DFT results

Q: What does r2SCAN give for La2Ni9Al (Cmmm)?
A: The net transport spin polarization along the majority-spin direction is 21 %, the smallest principal plasma frequency is 2.84 eV, the maximum plasma frequency over all directions is 3.12 eV, the ρλ product is 16.8 10⁻¹⁶ Ω m², the minimum ρλ over the transport axes is 16.2 10⁻¹⁶ Ω m² and the product of bulk resistivity and mean free path along the least favourable axis is 17.9 10⁻¹⁶ Ω m².

Q: What does r2SCAN give for tetragonal Co₄Fe₅ (I4/mmm, tetragonal)?
A: The net transport spin polarization along the majority-spin direction is 85 %, the smallest principal plasma frequency is 6.38 eV, the maximum plasma frequency over all directions is 6.74 eV, the ρλ product is 10.7 10⁻¹⁶ Ω m², the minimum ρλ over the transport axes is 9.7 10⁻¹⁶ Ω m² and the product of bulk resistivity and mean free path along the least favourable axis is 13.6 10⁻¹⁶ Ω m².

Task: estimate the r2SCAN result for tetragonal Mo₃Ta₅ (P4/mmm, tetragonal).
Answer: net transport spin polarization along the majority-spin direction 0.00 %, smallest principal plasma frequency 5.44 eV, maximum plasma frequency over all directions 7.34 eV, ρλ product 7.0 10⁻¹⁶ Ω m², minimum ρλ over the transport axes 5.8 10⁻¹⁶ Ω m² and product of bulk resistivity and mean free path along the least favourable axis 11.7 10⁻¹⁶ Ω m²

Q: What does r2SCAN give for orthorhombic Rh₆MnSc₅ (Immm, orthorhombic)?
A: The net transport spin polarization along the majority-spin direction is 3 %, the smallest principal plasma frequency is 3.82 eV, the maximum plasma frequency over all directions is 4.05 eV, the ρλ product is 21.9 10⁻¹⁶ Ω m², the minimum ρλ over the transport axes is 21.2 10⁻¹⁶ Ω m² and the product of bulk resistivity and mean free path along the least favourable axis is 23.4 10⁻¹⁶ Ω m².